| crystal | space group | case | functional | remark | result |
|---|---|---|---|---|---|
| Ta2Nb4C3 | Cm | neutral Nb vacancy (site 3 of 4), 27-atom cell, from the pure elements | r2SCAN+SOC | doubtful: it includes the strain energy of another functional's geometry | defect formation enthalpy ΔHf 5.06 eV |
| Sn2CaBaO6 | Pmn21, #31 | sulfur atom occupying an oxygen lattice site (site 1 of 4), 1 of 24 replaced | DFT (PBEsol) | - | lattice parameter a 8.276 angstrom; b-axis lattice constant 5.770 angstrom; c-axis lattice parameter 5.751 angstrom; average distance from the dopant site to its 2 nearest neighbors 2.364 angstrom; relative change in volume per atom 3.200 % |